First-principles data

crystal  system  method  remark  result
clean Si(001)-(2×1)  reaction GeH3SiH3(g) → GeH3* + SiH3* (dissociative adsorption; the two halves go to opposite ends of two neighbouring dimers) at whichever two nearby dimer atoms give the lowest path (bare Si and bare Si), 2.36 nm² surface cell  transition-state theory on r²SCAN+rVV10  this method missed its lab check on barriers; other bonds change too  log10 of the rate constant of crossing the barrier in s⁻¹ (from the adsorbed state, 800 °C) 10.7; log10 of the rate constant of crossing the barrier in s⁻¹ (from the adsorbed state, 1000 °C) 11.0
α-cristobalite SiO2(101) with 4.9 single silanols per nm²  reaction O-H* + AlMe3 → O-AlMe2* + CH4 (first ligand exchange), 1.63 nm² cell  transition-state theory on ωB97M-V//r²SCAN+rVV10  r2SCAN+rVV10 missed its lab check on barriers  log10 of the rate constant of crossing the barrier in s⁻¹ (from the adsorbed state, 400 °C) 9.2